Computed values

According to rev-vdW-DF2, Nb–ligand bond breaking in Nb(N(CH3)2)4* to form Nb(N(CH3)2)3* and N(CH3)2* on the Si-terminated NbSi2(10-12) slab has a Nb–N distance in the transition state, breaking bond of 2.94 Å, a ν_imag of the transition state (magnitude, slab frozen) of 176 cm⁻¹, a Q_ads^TS (Bader, net) of -0.61 e and a zero-point vibrational energy correction to the forward reaction barrier of -0.02 eV.